cubic ScAuLiAl [F4̄3m, #216] was studied in BEEF-vdW, where its formation energy equals -0.6 eV per atom. Within PBEsol+DMFT, MgVBr6 [R-3] is found to have a largest lasting moment of a d shell in the paramagnet of 1.194 μB, a largest instantaneous moment of a d shell of 1.880 μB and a mass enhancement of the quasiparticles of 2.324. Within SevenNet-l3i5 (machine-learned potential), Hf2PdC [Cmcm] is found to have a bulk modulus of 160 GPa. trigonal In₃Al₂BP₆ [P3m1, #156] (P = 1.5 GPa) was studied in HSE (remark: doubtful: the run may have ended in a false, metastable or unconverged electronic or spin state), where its theoretical smallest direct gap equals 0.560 eV. Within r²SCAN, NiAs-type aluminum arsenide (+2% (0001) biaxial strain) is found to have a strain normal to the (0001) plane of -0.987 %. Within HSE, orthorhombic Sr₂Mg₂SiGe [Pmc2₁, #26] is found to have an onset of strong absorption (10 per μm) of 1.602 eV, a reflectance at 589 nm of 50.42 %, an extinction coefficient at 589 nm of 2.214, a refractive index at 193 nm of 0.920 and an extinction coefficient at 193 nm of 1.885. BaInCuTe2Se [Cmc21] was studied in PET-OMat-S (machine-learned potential), where its bulk modulus equals 31 GPa. Within r²SCAN, D1a WNi₄ (+3% (110) biaxial strain) is found to have a density of states within about 0.2 eV of the Fermi level of 0.912 states/eV per atom, an energy relative to the unstrained cell of 20.93 meV/atom and a mean in-plane stress, positive in tension of 9.379 GPa. Within optPBE-vdW, hexagonal TmZnIn [P6₃/mmc, #194] is found to have a density of states within about 0.2 eV of the Fermi level of 2.945 states/eV per atom, a spin polarisation near the Fermi level of -84.40 % and a largest spin moment on one atom of 1.275 μB. triclinic C₂₂H₄F₈O₂ [P1̄, #2] was studied in HISS, where its theoretical smallest direct gap equals 3.041 eV. Within AM05, tetragonal Ti₅PbSi₂ [I4/mcm, #140] (remark: doubtful: it includes the strain energy of another functional's geometry) is found to have a formation energy of -0.6 eV per atom. cubic KBiHfTiO₆ [F4̄3m, #216] was studied in HSE, where its theoretical smallest direct gap equals 2.471 eV. orthorhombic Ga₂BN₃ [Imm2, #44] (P = 5 GPa) was studied in GAM, where its theoretical smallest direct gap equals 2.819 eV. Within DFT-LDA, ScICl [P-1] (remark: doubtful: it includes the strain energy of another functional's geometry) is found to have an energy relative to the C2/m order of -0.389 meV/atom. Within evGW@r²SCAN, monoclinic BaSb₃ [P2₁/c, #14] is found to have a theoretical smallest direct gap of 1.155 eV. tetragonal BaSbTe₂F [P4/mmm, #123] was studied in HSEsol, where its theoretical band gap equals 0.0 eV. tetragonal Co₄AgIr [P4/mmm, #123] was studied in PBEsol+DMFT, where its largest lasting moment of a d shell in the paramagnet equals 1.348 μB, its largest instantaneous moment of a d shell equals 1.787 μB and its mass enhancement of the quasiparticles equals 3.463. Within rVV10, trigonal MnSeTe [P3m1, #156] is found to have a density of states within about 0.2 eV of the Fermi level of 0.473 states/eV per atom, a mean Fermi velocity of 3.747 10⁵ m/s, a spin polarisation near the Fermi level of 31.55 %, a shear modulus (Hill average) of 15.30 GPa, a Young's modulus (Hill average) of 40.47 GPa and an elastic constant C11 of 79.41 GPa. Within PET-OMat-S (machine-learned potential), tetragonal HfZrSn₂O₈ [P422, #89] is found to have a lowest optical phonon at the zone centre (negative if imaginary) of -53.02 cm⁻¹. Within r²SCAN, trigonal Ni₄Cu₅Al₃ [P3m1, #156] is found to have a density of states within about 0.4 eV of the Fermi level of 0.450 states/eV per atom. tetragonal Pb₅CdSe₃S₃ [P4/mmm, #123] was studied in MN15 (remark: doubtful), where its theoretical smallest direct gap equals 1.893 eV. tetragonal Hf₂Ir₂Co₂InGa [P4̄m2, #115] (P4̄m2 atomic arrangement with 100% mixed pairs) was studied in r²SCAN, where its magnetic moment equals 0.3 μB per atom. Within DFT-LDA, orthorhombic titanium monosilicide (TiSi) [Cmmm, #65] (remark: without LO-TO splitting) is found to have a highest zone-center phonon of 371 cm⁻¹. Within rev-vdW-DF2, Sn2Ta2SSe7 [P3m1] (-0.8% biaxial strain in the (0001) plane) is found to have a volume of 23 Å³ per atom.